First-principles data

Within r2SCAN, W₂RhPt in P4/mmm is found to have an average volume of tungsten atoms by Bader partitioning of 13.8 Å3, an average volume of rhodium atoms by Bader partitioning of 14.8 Å3 and an average volume of platinum atoms by Bader partitioning of 17.3 Å3.